First-principles data

formula, symmetry, case, functional, result
In2TeS, R3m, -, HSE06 hybrid DFT, calculated band gap E_g 1.15 eV
LiNdSeS, R3m, (11-20) surface, r2SCAN meta-GGA, surface energy σ 0.80 J/m2